DFT results

Ga₃AlAs₃Sb (Cm, monoclinic) (-1.6% axial strain in the [001] direction) was studied in PBEsol, where its volume equals 24.0 Å³ per atom. Fe2Cu2InAl (P-6m2) (at 10 GPa) was studied in PET-OMat-S (machine-learned potential), where its volume equals 12.9 Å³ per atom. Within LDA, TaWCr2P4 (Amm2) (at 9 GPa) is found to have a DOS within ~0.2 eV of EF of 0.432 states/eV per atom. Within r²SCAN, Au₃AsSe₄ (I4̄2m, tetragonal) is found to have a DOS within ~0.2 eV of EF of 0.455 states/eV per atom. GaAlSb₂ (R3m, rhombohedral) was studied in HSE06@PBE, where its theoretical E_gap equals 0.63 eV. Mg4Zn3O7 (R-3m) was studied in rigid-ion Morse (force field), where its K0 equals 177 GPa. Within MACE-MPA-0 (machine-learned potential), ThCr2Si2-type BaNi₂As₂ (-2% axial strain in the [001] direction) is found to have a volume of 20.1 Å³ per atom. NbNiSi (F4̄3m, cubic) was studied in PBE, where its volume equals 15.2 Å³ per atom. Within PET-OMat-S (machine-learned potential), InAlPSb (Pmm2, orthorhombic) (+2% (001) biaxial strain) is found to have a lowest zone-centre optic mode frequency (negative when imaginary) of 67.50 1/cm. AgInCuSn (Pmn2₁, orthorhombic) was studied in LDA, where its volume equals 19.3 Å³ per atom. Within LDA, B2NP (P-6m2) (remark: without LO-TO splitting) is found to have a highest Γ-point phonon frequency of 1375 1/cm. Within PBE, ilmenite-type manganese metagermanate (-2% axial strain in the [0001] direction) is found to have a theoretical E_gap of 1.05 eV.